RuCuF7 in Imma, #74 by r2SCAN and HSE06 => electronic permittivity 2.45, ionic permittivity 2.40, refractive index 1.56, birefringence 0.050, reflectance below the gap 0.048, electronic polarisability 10.3 Å³ per formula unit
WTe3O12 in P2, #3 by HSE06 => electronic permittivity 3.86, refractive index 1.96, birefringence 0.191, reflectance below the gap 0.106, electronic polarisability 24.7 Å³ per formula unit
TiLa2CaO6 in P21/c, #14 by r2SCAN => electronic permittivity 4.70, ionic permittivity 29.2, refractive index 2.17, birefringence 0.051, reflectance below the gap 0.136, electronic polarisability 17.9 Å³ per formula unit
inverse weberite MnVF5·2H2O by HSE06 => electronic permittivity 2.21, refractive index 1.49, birefringence 0.010, reflectance below the gap 0.038, electronic polarisability 9.42 Å³ per formula unit
CaSbF5 in P21/c, #14 by r2SCAN => electronic permittivity 2.54, ionic permittivity 8.28, refractive index 1.59, birefringence 0.066, reflectance below the gap 0.053, electronic polarisability 8.24 Å³ per formula unit
Ti2CaO5 in Pmmn, #59 by r2SCAN => electronic permittivity 3.98, ionic permittivity 7.86, refractive index 2.00, birefringence 0.095, reflectance below the gap 0.110, electronic polarisability 12.2 Å³ per formula unit
NaGaH3BP2O10 in C2/c by HSE06 => electronic permittivity 2.57, refractive index 1.60, birefringence 0.045, reflectance below the gap 0.054, electronic polarisability 14.0 Å³ per formula unit
AlGaBaSe4 in P4/nbm, #125 by r2SCAN and r2SCAN+rVV10 => electronic permittivity 5.18, ionic permittivity 3.40, refractive index 2.28, birefringence 0.197, reflectance below the gap 0.152, electronic polarisability 27.8 Å³ per formula unit
CoRb2S2 in Ibam, #72 by HSE06 => electronic permittivity 3.78, refractive index 1.94, birefringence 0.233, reflectance below the gap 0.103, electronic polarisability 15.8 Å³ per formula unit
KAlMo2O8 in P-3m1 by HSE06 => electronic permittivity 2.87, refractive index 1.69, birefringence 0.033, reflectance below the gap 0.066, electronic polarisability 17.2 Å³ per formula unit
TaGaCaO5 in C2/c, #15 by HSE06 => electronic permittivity 3.66, refractive index 1.91, birefringence 0.039, reflectance below the gap 0.098, electronic polarisability 11.6 Å³ per formula unit
Cu2MoO7Se in P21/c, #14 by HSE06 => electronic permittivity 3.85, refractive index 1.96, birefringence 0.173, reflectance below the gap 0.106, electronic polarisability 17.0 Å³ per formula unit
Ca3P6O6N8 in P-3 by r2SCAN => electronic permittivity 3.56, ionic permittivity 25.7, refractive index 1.89, birefringence 0.081, reflectance below the gap 0.094, electronic polarisability 29.0 Å³ per formula unit
InLa3S6 in P21212, #18 by r2SCAN => electronic permittivity 6.97, ionic permittivity 12.1, refractive index 2.64, birefringence 0.068, reflectance below the gap 0.203, electronic polarisability 38.7 Å³ per formula unit
BaSr5Te6 in C2/m by HSE06 => electronic permittivity 5.28, refractive index 2.30, birefringence 0.007, reflectance below the gap 0.155, electronic polarisability 64.1 Å³ per formula unit
double perovskite NbDyBa2O6 by HSE06 => electronic permittivity 4.22, refractive index 2.05, birefringence 0.000, reflectance below the gap 0.119, electronic polarisability 18.7 Å³ per formula unit
ReLi5O6 in C2/m, #12 by r2SCAN => electronic permittivity 4.13, ionic permittivity 16.2, refractive index 2.03, birefringence 0.072, reflectance below the gap 0.116, electronic polarisability 12.5 Å³ per formula unit
SrV2P4O14 in P-1, #2 by r2SCAN+U and HSE06 => electronic permittivity 2.90, ionic permittivity 6.23, refractive index 1.70, birefringence 0.056, reflectance below the gap 0.068, electronic polarisability 24.0 Å³ per formula unit
AgBaB3S6 in Cc, #9 by r2SCAN => electronic permittivity 4.55, ionic permittivity 2.70, refractive index 2.13, birefringence 0.431, reflectance below the gap 0.131, electronic polarisability 32.5 Å³ per formula unit
CuY3SiSe7 in P63, #173 by r2SCAN => electronic permittivity 7.97, ionic permittivity 8.46, refractive index 2.82, birefringence 0.064, reflectance below the gap 0.227, electronic polarisability 46.4 Å³ per formula unit
Ti6CrO12 in P-1, #2 by HSE06 => electronic permittivity 6.25, refractive index 2.50, birefringence 0.140, reflectance below the gap 0.184, electronic polarisability 29.1 Å³ per formula unit
C12H12F4O8Zn in P-1, #2 by HSE06 => electronic permittivity 2.42, refractive index 1.56, birefringence 0.191, reflectance below the gap 0.047, electronic polarisability 27.1 Å³ per formula unit
CuTb3SiS7 in P63, #173 by HSE06 => electronic permittivity 6.51, refractive index 2.55, birefringence 0.051, reflectance below the gap 0.191, electronic polarisability 37.4 Å³ per formula unit
MnMgBaTe3 in Cmcm, #63 by r2SCAN+rVV10 and PBEsol+U => electronic permittivity 7.97, ionic permittivity 7.35, refractive index 2.82, birefringence 0.137, reflectance below the gap 0.227, electronic polarisability 30.9 Å³ per formula unit